compound, symmetry, case, method, remark, result, experiment
Mn5Si3-type pentaniobium trisilicide, -, -, r2SCAN+rVV10, -, E_f -0.6 eV/atom, "Nb5Si3 (I4/mcm): formation enthalpy -108 kcal/mol, or -0.585 eV/atom (298 K)"
pyrochlore calcium pyrotantalate, -, -, derived from a search for surface states (r2SCAN), a learned potential puts a cut that couldn't be used 0.17 J/m² lower, surface band gap as a percentage of the bulk gap at the semi-local level 24 %, -
LaP7, P2_1/c, -, r2SCAN+rVV10, -, shear elastic modulus 43 GPa; Young's modulus E 105 GPa, -
NaScSe2, R-3m, -, r2SCAN+rVV10, -, cell volume per atom 23 Å³ per atom, -
Pt2Ni13, P-1, boron interstitial (B_i), DFT (r2SCAN), with the framework broken, binding energy E_b of one inserted B atom 0.49 eV, -
Ni4ScAs2, P4_2/mnm, -, DFT (r2SCAN), -, E_f -0.6 eV/atom, -
Sn2Nb2O7, C2/m, -, "a learned potential, harmonic, on a structure that the potential relaxed and DFT didn't", -, "lowest Γ-point optical phonon frequency from a machine-learned potential (negative if imaginary) 55 cm-1; highest zone-centre mode wavenumber from an ML force field neglecting LO/TO splitting 834 cm-1; minimum phonon frequency over cell-doubling q-points with a machine-learned interatomic potential (negative values denote imaginary frequencies) 16 cm-1; frequency of the most unstable phonon mode with a machine-learned interatomic potential (negative, or 0 if all modes are stable) 0 cm-1; phonon ω_max (MLIP) 881 cm-1; average vibrational frequency calculated with a machine-learned force field 320 cm-1", -
SnGaAgSe4, I-4, "neutral selenium vacancy defect (Vac_Se), Se-rich", r2SCAN+rVV10, -, formation enthalpy 1.9 eV, -